First-principles data

The (100) facet of SrPdZnGa₂ (No. 119) (4.4 Å thin film) was studied in r²SCAN, where its density of states within about 0.2 eV of the Fermi level equals 0.548 states/eV per atom.
Within PBEsol, the (10-10) surface of La6AlSb2 (P-62m) (7.3 Å film) is found to have a density of states within about 0.2 eV of the Fermi level of 1.623 states/eV per atom.
Ta5Mo2 (I4/mmm) was studied in r2SCAN+SOC, where its density of states within about 0.2 eV of the Fermi level equals 0.995 states/eV per atom.
The (101̄0) facet of Y₆MoSb₂ (No. 189) (21.0 Å thin film) was studied in PBEsol, where its density of states within about 0.2 eV of the Fermi level equals 0.865 states/eV per atom.
Within LDA, a slab cut parallel to the (112̄0) plane of SrAgCu (~11 Å thick) (remark: doubtful) is found to have a density of states within about 0.2 eV of the Fermi level of 0.403 states/eV per atom.
The (112̄0) facet of Rh₂Sn₃ (No. 194) (8.3 Å thin film) was studied in vdW-DF3-opt1, where its density of states within about 0.2 eV of the Fermi level equals 0.603 states/eV per atom.
The (110) facet of Sc₂CoIn (No. 123) (8.9 Å thin film) was studied in vdW-DF2, where its density of states within about 0.2 eV of the Fermi level equals 0.904 states/eV per atom, its spin polarisation near the Fermi level equals 0.99 % and its largest spin moment on one atom equals 0.658 μB.
Within PBEsol, the (110) facet of Rb₂IrO₂F₄ (No. 12) (15.5 Å thin film) is found to have a density of states within about 0.2 eV of the Fermi level of 0.559 states/eV per atom, a spin polarisation near the Fermi level of 98.85 % and a largest spin moment on one atom of 0.346 μB.
Within HSE06, a slab cut parallel to the (010) plane of SrAu₂AgGe (~9 Å thick ({100} of the parent tetragonal lattice), outermost Ge replaced by Si) is found to have a density of states within about 0.2 eV of the Fermi level of 0.315 states/eV per atom.
Within LDA, the (001) facet of LaBi₂Sb₂ (No. 63) (9.5 Å thin film) (remark: doubtful) is found to have a density of states within about 0.2 eV of the Fermi level of 0.345 states/eV per atom.
La₃Ag₂Zn (No. 123) was studied in TASK, where its density of states within about 0.2 eV of the Fermi level equals 0.594 states/eV per atom.
Within WC, the (010) facet of Pt₅NiGe₃ (No. 38) (5.8 Å thin film) is found to have a density of states within about 0.2 eV of the Fermi level of 0.520 states/eV per atom.
A 2D sheet of TiMn₂S₆ (No. 12) (2-layer-thick film) was studied in TM, where its density of states within about 0.2 eV of the Fermi level equals 0.113 states/eV per atom, its spin polarisation near the Fermi level equals -28.64 % and its largest spin moment on one atom equals 2.873 μB.
Within PBEsol, Mg₄Pt₂Ga₃ (No. 12) is found to have a density of states within about 0.2 eV of the Fermi level of 0.252 states/eV per atom, a shear modulus (Hill average) of 40.39 GPa, a Young's modulus (Hill average) of 103.7 GPa, a Poisson's ratio (Hill average) of 0.284, a longitudinal speed of sound in a polycrystal of 4.288 km/s and a transverse speed of sound in a polycrystal of 2.354 km/s.
Lu₂BiO₂ (No. 139) was studied in rMS-RPBEl, where its density of states within about 0.2 eV of the Fermi level equals 0.105 states/eV per atom.
The (100) facet of Ni₆SnTe₂ (No. 107) (5.6 Å thin film) was studied in HSE12s, where its density of states within about 0.2 eV of the Fermi level equals 0.405 states/eV per atom.